1. RuRh4Pt4 (I4/mmm): r2SCAN+SOC density of states within about 0.2 eV of the Fermi energy 1.442 states/eV per atom
2. Al2CoTi (P4/mmm), neutral cobalt monovacancy (VCo), 32-atom cell: r²SCAN density of states within about 0.4 eV of the Fermi energy 0.657 states/eV per atom
3. Ru2CaP2 (I4/mmm), neutral carbon at an interstitial site (C_i), 25-atom cell, from the pure elements: GGA-PBEsol defect formation enthalpy ΔH_f 2.3 eV
4. AuPt2 (I4/mmm), (100) surface plane, 4.2 Å film: EAM (force field) E_surf 1.2 J/m^2